We ran optB88-vdW//rev-vdW-DF2 on the elementary step CH3NCH2* + O* → CH3NCH* + OH* on Mo(110) (remark: the same calculation in rev-vdW-DF2 missed its lab check; a lower path, on which other bonds change too, may exist) and found that its activation barrier from the separately adsorbed reactants is 1.57 eV.
We ran transition-state theory on rev-vdW-DF2//r²SCAN+rVV10 on the reaction O-H* + HfCp(NMe2)3 → O-Hf(C5H5)(NMe2)2* + HNMe2 (HfCp(NMe2)3 = (cyclopentadienyl)tris(dimethylamido)hafnium) at a full inhibitor layer of iodoethane (bound by EtI → C2H5* + I*; 1.7 per nm²), less one molecule per cell, on amorphous HfO2 surface with an OH density of 6.7 nm⁻² (supercell area 1.19 nm², p_gas = 10 Pa) (remark: not checked against measurements; one patch of a glass that a learned potential made; with estimated vibrations) and found that its Arrhenius activation energy of the reaction from the adsorbed state (250 °C) is 0.43 eV, its log10 of the rate constant of the reaction from the adsorbed state in s⁻¹ (250 °C) is 7.7 and its log10 of the reaction probability per collision (250 °C) is -4.4.
When the Ag + Os system (two neutral atoms in free space) (lowest-lying state found, unrestricted orbitals) is calculated with scalar-relativistic MP2 (remark: unlike r2SCAN's), the net number of unpaired spins (1.8 Å apart) is 5.
When the electron-induced loss of a singly charged chlorine cation from gas-phase VCl3I leaving neutral VCl2I and 2 free electrons is calculated with CCSD(T)//ωB97X-D3(BJ) (remark: not checked against measurements; some of this molecule's thresholds have a large triples correction), the thermochemical threshold energy at 0 K is 16.18 eV.
We ran HSE06 on r²SCAN geometries on an O atom (bonded to 4 In; 3.35 Å from the defect) at an O vacancy (charge +2; the missing O was bonded to 3 In and 1 Ga; nearest metals In at 2.2 Å, Ga at 2.3 Å, In at 2.3 Å, In at 2.8 Å and Ga at 3.1 Å) in amorphous In-Ga oxide (In:Ga = 3:1) (remark: such values missed their lab check; a learned potential made the glass; the sign means little, as η is near 1) and found that its quadrupole coupling C_Q of ¹⁷O is -1.03 MHz.
We ran optB88-vdW//r²SCAN+rVV10 on the reaction [C6H5S]* + Ru(tmm)(CO)3 → [C6H5S]Ru(tmm)(CO)2* + CO (Ru(tmm)(CO)3 = tricarbonyl(trimethylenemethane)ruthenium) at a full inhibitor layer of benzenethiol (bound by PhSH → C6H5S* + ½ H2; 2.8 per nm²), less one molecule per cell, on bare TiN(100) (1.78 nm² cell) (remark: not checked against measurements; an unconfirmed saddle) and found that its transition-state energy (relative to the separated reactants) is 0.43 eV.
We ran unimolecular rate theory on CCSD(T)//PBE0-D3(BJ) on gaseous cyclo[C(CH2CH3)(SiI3)CHCHCHCH] (partial pressure 10 Pa in 100 Pa of N2) (remark: the same calculation in ωB97M-V missed its lab check on main-group rates; faster routes may be missing) and found that its log10 of an upper bound on the total one-step unimolecular decomposition rate in s⁻¹ (100 °C) is -18.6, its log10 of an upper bound on the total one-step unimolecular decomposition rate in s⁻¹ (200 °C) is -10.3, its log10 of an upper bound on the total one-step unimolecular decomposition rate in s⁻¹ (300 °C) is -4.8, its log10 of an upper bound on the total one-step unimolecular decomposition rate in s⁻¹ (400 °C) is -1.0 and its temperature at which an upper bound on the total one-step unimolecular decomposition rate reaches 0.01 s⁻¹ is 370 °C.
We ran transition-state theory on rev-vdW-DF2//r²SCAN+rVV10 on tricarbonyl(cycloheptatriene)molybdenum adsorbed on a full inhibitor layer of bis(dimethylamino)dimethylsilane (bound by SiMe2(NMe2)2 + H* → SiC4H12N* + C2H7N; 2.1 per nm²), less one molecule per cell, on amorphous SiO2 with 4.1 OH per nm² (1.45 nm² cell, gas at 10 Pa) (remark: not checked against measurements; one patch of a glass that a learned potential made; the reference layer relaxed to a lower form; the slab has a lower form; with estimated vibrations) and found that its log10 of the equilibrium fractional coverage by the intact molecule, ignoring reactions (250 °C) is -7.9.
We ran r²SCAN with HSE06 band edges on Ba(Mg) in Al2MgO4 spinel [Fd-3m] and found that its highest stable charge is 1 e and its lowest stable charge is 0.00 e.
When gaseous InMe(NH2)2⁻ (doublet, anion of: diamido(methyl)indium) is calculated with ωB97X-D3(BJ), the Hirshfeld charge on the In atom is 0.13 e, the Hirshfeld charge on the methyl ligand is -0.34 e, the Hirshfeld charge on each amido ligand is -0.40 e, the Hirshfeld spin population on the In atom is 0.69, the Hirshfeld spin population on the methyl ligand is 0.12 and the Hirshfeld spin population on each amido ligand is 0.09.
When Al(CH3)2Cl2(a) → Al(CH3)2Cl(a) + Cl(a) on the Al-terminated (110) face of Al3Ta is calculated with RPBE//rev-vdW-DF2 (remark: this method puts whole depositions too far uphill), the reaction energy (each species adsorbed separately) is -0.01 eV.
When the gas-phase dissociative ionization e⁻ + InEt2Cl → InEtCl + C2H5⁺ + 2 e⁻ is calculated with PBE0-D3(BJ)//ωB97X-D3(BJ) (remark: not checked against measurements), the thermochemical threshold energy at 0 K is 10.41 eV.
We ran r2SCAN meta-GGA on a Zn atom (bonded to 4 O; 3.86 Å from the defect) at an O vacancy (charge +2; the missing O was bonded to 2 Ga and 1 Zn; nearest metals Zn at 2.7 Å, Ga at 2.7 Å, Ga at 3.1 Å, Zn at 3.7 Å and Ga at 3.8 Å) in amorphous Ga-Zn oxide (Ga:Zn = 1:1) (remark: such values missed their lab check; a learned potential made the glass) and found that its quadrupole coupling C_Q of ⁶⁷Zn is 19.1 MHz and its field-gradient asymmetry η is 0.63.
When the reaction Ru(C6H6)(chd) → C12H13Ru* + H* (by C-H scission; Ru(C6H6)(chd) = (benzene)(1,3-cyclohexadiene)ruthenium) on bare Co(0001) (0.84 nm² cell) is calculated with RPBE//r²SCAN+rVV10 (remark: r2SCAN+rVV10 missed its lab check on barriers; a higher saddle may lie on the way; crowded by its periodic images), the transition-state energy (relative to the separated reactants) is 1.77 eV.
When V_O with 2 added F near the a-Al2O3/a-In3GaZn2O8 interface (2.6 Å into the a-In3GaZn2O8 from interface 1) is calculated with r2SCAN meta-GGA (remark: one site in one model; not checked against measurements), the binding energy (positive if bound) relative to 2 free F atoms (charge 0 before and after) is 9.63 eV.
When Mn(Hf) in ordered Hf0.5Zr0.5O2 [Pc] (N↑ − N↓ equivalent to 3 μB at q = 0 and 4 μB at q = -1) is calculated with DD-r²SCAN, the transition level above valence band (0/-1) is 2.08 eV and the transition level below conduction band (0/-1) is 4.25 eV.
We ran scalar-relativistic CCSD(T) on the Al + Os system (two neutral atoms in free space) (lowest electronic state found, relative to the separated-atom limit) (remark: not checked against measurements) and found that its interaction energy (0.8 Å apart) is 286.2 eV.
We ran DD-RSH-CAM on Ni(In) in ordered In0.125Al0.875N [Cm] (ordered alloy) and found that its distance from the Ni atom to its nearest neighbour, N (charge +1) is 1.88 Å, its displacement of the Ni atom from the lattice site (charge +1) is 0.04 Å, its distance from the Ni atom to its nearest neighbour, N (charge 0) is 1.91 Å, its displacement of the Ni atom from the lattice site (charge 0) is 0.02 Å, its distance from the Ni atom to its nearest neighbour, N (charge -1) is 2.01 Å and its displacement of the Ni atom from the lattice site (charge -1) is 0.02 Å.
We ran r²SCAN+rVV10 on one He atom on free-standing monolayer h-BN with a triangular nine-atom hole (six B and three N) whose 9 rim atoms each carry one H (physically adsorbed) and found that its distance from the sheet's mid-plane is 1.89 Å, its lateral distance from the defect's centre is 1.55 Å, its Bader charge of He is 0.00 e, its shortest distance from the guest He to the sheet's H is 2.65 Å, its largest displacement of an atom of the sheet is 0.01 Å and its net spin moment is 0.00 μB.
When PO* + * → O* + P* on Rh(211), with * a surface site is calculated with RPBE//rev-vdW-DF2, the activation barrier from the adsorbed reactant is 1.06 eV.
We ran LAK on r²SCAN geometries on an O atom (bonded to 2 Ga and 1 Zn; 3.60 Å from the defect) at interstitial H (charge -1; as a hydroxyl; nearest metals Ga at 2.4 Å, Zn at 2.6 Å, In at 2.8 Å, Zn at 3.3 Å and Zn at 3.4 Å) in amorphous InGaZnO4 of low density (4.75 g/cm³) (remark: such values missed their lab check; a learned potential made the glass; metals trap two of the electrons, and in HSE06 such forms are almost never as stable as charge +1; includes a lasting rearrangement of the glass; the sign means little, as η is near 1) and found that its quadrupole coupling C_Q of ¹⁷O is 4.11 MHz.
We ran harmonic transition-state theory on RPBE//rev-vdW-DF2 on the elementary step SiF3I* → SiF2I* + F* on the Ni-terminated (100) surface of δ-Ni2Si (axes b < a < c) (remark: a bond is so stretched that an adsorbate may be little more than its pieces; DFT didn't follow the whole path) and found that its log10 of the backward rate constant in s⁻¹ (300 °C, per site at unit coverages) is -1.0.
When LiO3Ta [R3c] (LiNbO3-type, uniaxial compression along [2-1-10], other stress components relaxed) is calculated with DFT (PBEsol) (remark: not checked against measurements), the ideal compressive strength (first peak of the true stress) is 24.1 GPa and the engineering compressive strain at the peak stress is 16 %.
We ran CCSD(T)//ωB97X-D3(BJ) on the electron-induced loss of a singly charged sulfur cation from gas-phase WO2S leaving neutral WO2 and 2 free electrons (remark: not checked against measurements) and found that its thermochemical threshold energy at 0 K is 14.64 eV.